DFT results

With PBEsol on rescaled r2SCAN geometries, we obtain for interstitial bromine (Brᵢ) in HfN (Fm3̄m, No. 225) (kick-out configuration with Br on the N site, in equilibrium with 1 bar Br₂, provided no compound precipitates) (remark: not checked against measurements; the small cell strains the interstitial, raising its energy) a log₁₀ ceq (dissolved Br atoms per host atom, T = 100 °C) of -140.1, a log₁₀ ceq (dissolved Br atoms per host atom, T = 400 °C) of -79.7 and a log₁₀ ceq (dissolved Br atoms per host atom, T = 800 °C) of -51.7.
Calculations on interstitial bromine (Brᵢ) in TiSi (Pnma, No. 62) (Br on the Si site with the host atom pushed off it, p(HBr) = p(H₂) = 1 bar, assuming no compound formation) with r²SCAN (remark: not checked against measurements; the lowest interstitial has a host atom off its site, which may take a high barrier to reach; in the undisturbed crystal it would dissolve less, bind to vacancies more strongly and perhaps move faster; the small cell strains the interstitial, raising its energy) yield a log₁₀ ceq (dissolved Br atoms per host atom, T = 100 °C) of -101.5, a log₁₀ ceq (dissolved Br atoms per host atom, T = 400 °C) of -58.6 and a log₁₀ ceq (dissolved Br atoms per host atom, T = 800 °C) of -38.6.